Sr2CuSO6 (I4/m); DFT (PBEsol); formation energy per atom: -1.74 eV/atom
C24H16N2 (P21/c); DFT-LDA (remark: doubtful: it includes the strain energy of another functional's geometry); formation energy per atom: 0.00 eV/atom
Sr2AgO2Br (R-3m); WC; formation energy per atom: -2.05 eV/atom
B3AlNP3 (Amm2); r2SCAN+rVV10 (remark: doubtful: it includes the strain energy of another functional's geometry); formation energy per atom: -0.54 eV/atom
Rb2PtBrCl2I (Amm2); DFT (PBEsol); formation energy per atom: -1.27 eV/atom
MnCoPt6Ni6 (Cm); r2SCAN meta-GGA; formation energy per atom: -0.08 eV/atom
NbNi7 (Fm-3m); HSE06 hybrid DFT (remark: doubtful: it includes the strain energy of another functional's geometry); formation energy per atom: -0.02 eV/atom
Cd7HgSe7Te (P3m1); HSE06 hybrid DFT (remark: doubtful: it includes the strain energy of another functional's geometry); formation energy per atom: -0.67 eV/atom
CaLaRh4Ge4 (P4/mmm); MACE-MPA-0 (machine-learned potential); formation energy per atom: -0.87 eV/atom
Rh5InAl4 (P4/mmm); DFT (PBEsol); formation energy per atom: -0.96 eV/atom
Cs2MgBr2Cl2 (I4/mmm); DFT (PBEsol); formation energy per atom: -1.95 eV/atom
BaLuAuS2Te (Cmcm); N12 (remark: doubtful: it includes the strain energy of another functional's geometry); formation energy per atom: -1.26 eV/atom